- FeCo3Ni in R3m, Mn substituting for Fe, 1 in 7: PBEsol (remark: doubtful) lattice constant a 2.455 Å, lattice constant c 30.17 Å, mean distance from the doped site to its 12 nearest neighbours 2.461 Å, change in volume per atom -0.425 %
- Fe7Co in Pmmm, neutral Fe vacancy (site 4 of 5), 32-atom cell: r2SCAN density of states within about 0.4 eV of the Fermi level 0.630 states/eV per atom, spin polarisation near the Fermi level -57.20 %, net spin moment of the cell 79.38 μB, largest spin moment on one atom 2.945 μB
- ScGaAl<sub>2</sub>O<sub>6</sub> in No. 164: PET-MAD-S 1.6 (machine-learned potential) volume 9.9 Å³ per atom
- Cr3Ga4 in C2/m, Sb substituting for Cr (next to 5 Cr and 7 Ga), 1 in 18: PBEsol (remark: doubtful) density of states within about 0.4 eV of the Fermi level 0.666 states/eV per atom, spin polarisation near the Fermi level 1.85 %, net spin moment of the cell 2.456 μB, largest spin moment on one atom 1.434 μB
- HP-clinoenstatite MgSiO<sub>3</sub>, Fe<sub>Si</sub>, 25% Fe doping: r2SCAN calculated gap between filled and empty levels 0.953 eV
- (11-20)-oriented ScRu<sub>2</sub>CoGa<sub>4</sub> surface in No. 166, 4.2 Å thick layer: PBEsol density of states within about 0.2 eV of the Fermi level 0.790 states/eV per atom, spin polarisation near the Fermi level -40.21 %, largest spin moment on one atom 0.860 μB
- Na<sub>2</sub>ZnGe<sub>2</sub>S<sub>6</sub> in No. 9, Pb<sub>Na</sub> (6-fold site), site fraction 1/8: HSE06 calculated widest gap near the Fermi level 2.330 eV, calculated gap between filled and empty levels 0.000 eV [measured: undoped Na2ZnGe2S6 (Cc): band gap = 3.25 eV]
- Rb<sub>2</sub>NbO<sub>3</sub>F, (100) film, t ≈ 10 Å, outermost Rb atoms replaced with Na: HSE06 calculated smallest direct gap 3.018 eV